Calculated properties

Q: What does r²SCAN+rVV10 give for Rb₃Tl₂PaS₆ (C2/m)?
A: The enthalpy of formation is -1.21 eV per atom.

Q: What does r²SCAN give for HfPd₂Cu (I4/mmm)?
A: The enthalpy of formation is -0.64 eV per atom.

Task: estimate the r²SCAN result for NdGa₂Al₂ (I4/mmm).
Answer: enthalpy of formation -0.51 eV per atom

Q: What does r²SCAN+U give for CsMn₂V₂O₇Cl (Pma2)?
A: The enthalpy of formation is -2.31 eV per atom.

Q: What does r²SCAN give for LiMnIrH₆ (F4̄3m)?
A: The enthalpy of formation is -0.34 eV per atom.

Task: estimate the r²SCAN result for Na₂LiVO₄ (Pmn2₁).
Answer: enthalpy of formation -2.39 eV per atom

Task: estimate the r²SCAN result for CaMg2Zn6 (P6/mmm).
Answer: enthalpy of formation -0.13 eV per atom

Task: estimate the r²SCAN+U result for KFe₂(PO₄)₂ (P2₁/c).
Answer: enthalpy of formation -2.29 eV per atom

Task: estimate the r²SCAN result for Ta5Nb5Ir2 (C2/m).
Answer: enthalpy of formation -0.28 eV per atom

Task: estimate the r²SCAN result for Sr₂Au₃In₆ (P6̄2m).
Answer: enthalpy of formation -0.55 eV per atom

Q: What does r²SCAN give for ScZrNiSi₂ (C2/m)?
A: The enthalpy of formation is -0.94 eV per atom.

Task: estimate the r²SCAN+rVV10 result for C₈H₄N₂ (P2₁/c).
Answer: enthalpy of formation 0.17 eV per atom